First-principles data

[r²SCAN+rVV10] trigonal Cd4SSe3 in P3m1, trigonal, silver substitutional on cadmium (site 3 of 8), substituted fraction x = 1/24: ΔE_sub = 2.04 eV
[r2SCAN] trigonal HgCd7S2Se6 in P3m1, trigonal, neutral sulfur vacancy (next to 4 Cd), 32 atoms per supercell, pure elements as reference: defect formation enthalpy ΔH_f = 3.24 eV
[LDA] Cu2HgSiSSe3 in Cm, (010) surface, 12.0 Å film: ionization energy = 5.50 eV
[optB88-vdW] hexagonal barium nickel trioxide in P6_3mc, hexagonal: calculated largest spacing between adjacent energy levels near the Fermi level = 1.113 eV, calculated gap between the highest occupied and lowest unoccupied levels = 1.113 eV
[r2SCAN] AuZn4Ga in P4/mmm, Si substituting for Ga, 1 in 4: lattice parameter a = 3.450 Å, unit-cell parameter c = 7.780 Å, mean dopant–neighbour distance over the 10 closest atoms = 2.708 Å, atomic volume change ΔΩ/Ω_0 = -0.173 %
[HSE06] (100)-oriented orthorhombic Ni2LaGeN surface in Cmcm, orthorhombic, thickness t = 7.3 Å: calculated electronic band gap = 0.00 eV
[r2SCAN] rhombohedral Y3Se2 in R-3m, rhombohedral: DOS within ~0.4 eV of E_F = 0.742 states/eV per atom
[r²SCAN+SOC] (100)-oriented tetragonal Al3Ru4W surface in I4/mmm, tetragonal, thickness t = 6.4 Å: DOS within ~0.2 eV of E_F = 0.742 states/eV per atom
[HSE12s+SOC] orthorhombic TiTa3Si4 in Cmc2_1, orthorhombic: calculated electronic band gap = 0.00 eV
[PBEsol] In5Sn2 in C2/m, (001) surface, 22.1 Å film: work function = 3.96 eV
[HSE06] monoclinic Zn6S5Se in C2, monoclinic, neutral selenium self-interstitial, 36 atoms per supercell, pure elements as reference: defect formation enthalpy ΔH_f = 2.72 eV
[TM] monoclinic Mo2NbSe6 in Cm, monoclinic (remark: doubtful: it includes the strain energy of another functional's geometry): formation energy = -0.79 eV atom⁻¹